CaLa2Cu6 (11-21) (space group P6/mmm, #191) / RPBE / adsorption energy of O by RPBE: -1.91 eV
Cr3Nb9S16 (0001) (space group P-3m1, #164) / RPBE / adsorption energy of O by RPBE: -2.53 eV / adsorption energy of CO by RPBE: -1.54 eV / adsorption energy of O less that of CO by RPBE: -0.99 eV
In4Hf9N6 (0001) (space group P-3m1, #164) / RPBE / adsorption energy of O by RPBE: 0.45 eV / adsorption energy of OH by RPBE: 0.16 eV / adsorption energy of O less that of OH by RPBE: 0.29 eV
Ba6Ti4Nb4O19 (100) (space group Fmm2, #42) / RPBE / adsorption energy of O by RPBE: 2.51 eV / adsorption energy of H2O by RPBE: -0.43 eV / adsorption energy of O less that of H2O by RPBE: 2.94 eV
PdAu2 (0001) (space group P-3m1, #164), slab: large / RPBE / adsorption energy of O by RPBE: 2.79 eV / adsorption energy of OOH by RPBE: 4.66 eV / adsorption energy of O less that of OOH by RPBE: -1.87 eV
Pd2Cu (103) (space group I4/mmm, #139) / RPBE / adsorption energy of O by RPBE: 1.36 eV / adsorption energy of OH by RPBE: 0.64 eV / adsorption energy of O less that of OH by RPBE: 0.72 eV
Ti4Hg2SiC2 (0001) (space group P6_3/mmc, #194), slab: large / RPBE / adsorption energy of O by RPBE: 1.84 eV
PdCu6Au6Zn3 (001) (space group P4/mmm, #123), slab: large / RPBE / adsorption energy of O by RPBE: 2.63 eV / adsorption energy of OOH by RPBE: 4.42 eV / adsorption energy of O less that of OOH by RPBE: -1.79 eV
Pd3Pb2S2 (0001) (space group R-3m, #166) / RPBE / adsorption energy of O by RPBE: 1.70 eV / adsorption energy of CO by RPBE: -0.18 eV / adsorption energy of O less that of CO by RPBE: 1.87 eV
Nb4Al (space group Fmmm, #69) / RPBE / adsorption energy of O by RPBE: -1.87 eV
Ni9Cu3O (0001) (space group P-31m, #162), slab: large / RPBE / adsorption energy of O by RPBE: 0.23 eV / adsorption energy of OH by RPBE: 0.00 eV / adsorption energy of O less that of OH by RPBE: 0.23 eV
Ti2CdN (001) (space group C2/m, #12), slab: large / RPBE / adsorption energy of O by RPBE: 1.30 eV
Pt2CuAl (112) (space group I4/mmm, #139) / RPBE / adsorption energy of O by RPBE: 0.45 eV / adsorption energy of CO by RPBE: -1.18 eV / adsorption energy of O less that of CO by RPBE: 1.63 eV
NiPt2Ag2 (0001) (space group R-3m, #166), slab: large / RPBE / adsorption energy of O by RPBE: 2.38 eV / adsorption energy of OOH by RPBE: 4.32 eV / adsorption energy of O less that of OOH by RPBE: -1.94 eV
Ni2Pd4AgAu3 (001) (space group P4mm, #99) / RPBE / adsorption energy of O by RPBE: 2.30 eV / adsorption energy of OOH by RPBE: 4.09 eV / adsorption energy of O less that of OOH by RPBE: -1.79 eV
FeNi15Cu4 (001) (space group P2_1/m, #11) / RPBE / adsorption energy of O by RPBE: 0.15 eV / adsorption energy of CO by RPBE: -1.07 eV / adsorption energy of O less that of CO by RPBE: 1.22 eV
Pt8Al (space group I4/mmm), (301) surface / RPBE / adsorption energy of O by RPBE: 0.82 eV
Ta3W2Au4 (space group I4/mmm), (110) surface, slab: large / RPBE / adsorption energy of O by RPBE: -2.11 eV
TiInB (0001) (space group P-6m2, #187), slab: large / RPBE / adsorption energy of O by RPBE: 0.69 eV / adsorption energy of CH3 by RPBE: 1.22 eV / adsorption energy of O less that of CH3 by RPBE: -0.53 eV
Pd3Hg (0001) (space group P6_3/mmc, #194) / RPBE / adsorption energy of O by RPBE: 1.64 eV / adsorption energy of OH by RPBE: 0.91 eV / adsorption energy of O less that of OH by RPBE: 0.73 eV
AgS2 (100) (space group Pa-3, #205), slab: large / RPBE (remark: relaxed again to a volume 10% larger than its try's) / adsorption energy of O by RPBE: 1.38 eV / adsorption energy of OH by RPBE: 0.88 eV / adsorption energy of O less that of OH by RPBE: 0.50 eV
KY2Bi20Cu12O24Se10 (001) (space group P4mm, #99) / RPBE / adsorption energy of O by RPBE: 0.56 eV / adsorption energy of CO by RPBE: -0.80 eV / adsorption energy of O less that of CO by RPBE: 1.36 eV
TlAgTe2 (001) (space group P4/nmm, #129) / RPBE (remark: relaxed again to a c axis 9% longer than its try's) / adsorption energy of O by RPBE: 1.89 eV
Pd6CuSn2 (301) (space group P4_2/mnm, #136) / RPBE / adsorption energy of O by RPBE: 1.34 eV / adsorption energy of CO by RPBE: -1.17 eV / adsorption energy of O less that of CO by RPBE: 2.52 eV
Mn2FeRh4Sn (001) (space group Pmmn, #59) / RPBE / adsorption energy of O by RPBE: 0.55 eV
L12 TiPt3 (111) / RPBE / adsorption energy of O by RPBE: 0.17 eV / adsorption energy of CO by RPBE: -1.14 eV / adsorption energy of O less that of CO by RPBE: 1.31 eV
Fe4Ni15Ge (001) (space group Cm, #8) / RPBE / adsorption energy of O by RPBE: 0.33 eV / adsorption energy of CO by RPBE: -1.07 eV / adsorption energy of O less that of CO by RPBE: 1.40 eV
Ti4Au2SiC2 (0001) (space group P6_3/mmc, #194) / RPBE / adsorption energy of O by RPBE: 2.57 eV
Mn11Ge8 (100) (space group Pnma, #62) / RPBE / adsorption energy of O by RPBE: -0.58 eV
VCu (001) (space group P4/nmm, #129) / RPBE / adsorption energy of O by RPBE: -0.86 eV / adsorption energy of CO by RPBE: -1.03 eV / adsorption energy of O less that of CO by RPBE: 0.17 eV
Sc3ZrP4 (space group Cmmm, #65), slab: large / RPBE / adsorption energy of O by RPBE: 0.41 eV
Ni2Pt (space group P21/m), (001) surface, slab: large / RPBE / adsorption energy of O by RPBE: 1.13 eV